an unsupported (111) nanosheet comprising 2 cationic layers of orthorhombic Pca21-HfO2 (P_s along c, 1 × (F⁻ adsorbed on the + face, F replacing O on the − face) per cell of area 45 Å²) was studied in one-shot HSE06 on r²SCAN+rVV10 orbitals and geometries (remark: not checked against measurements; the k-mesh can miss a band edge), where its ionization potential E_vac − E_VBM at the positively polarized surface equals 8.41 eV, its ionisation energy at the polarisation's negative face equals 7.78 eV, its electron affinity (EA) on the face with positive polarisation charge equals 2.60 eV, its E_ea (negatively polarised face) equals 1.97 eV and its calculated energy band gap (counting any surface states) equals 5.82 eV.
a free-standing (001) slab of monoclinic (P21/c) ZrO2 with 6 cation layers (each face with 1 O exchanged for NH per 27 Å²) was studied in HSE06 on r²SCAN+rVV10 geometries (remark: this method missed its lab check; sensitive to the arrangement of H; the k-mesh can miss a band edge), where its ionization energy (IE) from the bulk VBM to the mean vacuum level of the two faces equals 7.36 eV.
a free-standing (001) film of 6 cation layers cut from polar orthorhombic (Pca21) Hf0.5Zr0.5O2 (polar axis c, Hf and Zr in alternate planes, 1×2 cell, with 1 × (OH⁻ added on the positive face and H⁺ added on the negative face) per 53 Å² cell) was studied in HSE06 on r²SCAN+rVV10 geometries (remark: not checked against measurements; sensitive to the arrangement of H; the k-mesh can miss a band edge), where its ionization potential E_vac − E_VBM at the positively polarized surface equals 8.75 eV, its ionisation energy at the polarisation's negative face equals 7.66 eV, its electron affinity (EA) on the face with positive polarisation charge equals 3.64 eV, its E_ea (negatively polarised face) equals 2.54 eV and its calculated energy band gap (counting any surface states) equals 5.12 eV.